4H-SiC, complex formed by a magnesium atom occupying a silicon lattice site and a vanadium atom occupying a silicon lattice site, 4H polytype, charge +1, spin 1, on the hexagonal site of Si and the quasi-cubic site of Si, about Cs symmetry, nucleus: V with 4 C at 1.82 to 1.97 Å, part of the defect, 3.82 Å from the atom with the most spin by HSE06 hybrid DFT (remark: transition-metal guests' couplings missed their lab check) -> ⁵¹V principal hyperfine parameter Aii closest to zero 1.07 MHz, principal ⁵¹V hyperfine coupling constant of intermediate magnitude 2.28 MHz, principal ⁵¹V hyperfine coupling constant of largest magnitude 3.84 MHz, core-polarization contribution to the isotropic ⁵¹V hyperfine coupling constant 2.08 MHz